Task: estimate the rev-vdW-DF2 result for the band of the scissor of CH2 bonded to C and Ir (one mode per cell) at the reacting site after the step ZnEt2 → ZnEt* + Et* on clean Ir(111) (1.0 nm² cell) (remark: such values missed their lab check in r2SCAN+rVV10; the product may have lower forms).
Answer: wave number (harmonic) 1384 cm⁻¹

Task: estimate the r2SCAN result for Ge on Al's site next to Zr on Al's site in α-Al2O3 (R-3c) (charge 0, atom: Zr with 6 O at 2.05 to 2.14 Å and 1 Ge at 2.55 Å, part of the defect).
Answer: ground-state Bader charge of Zr 2.50 e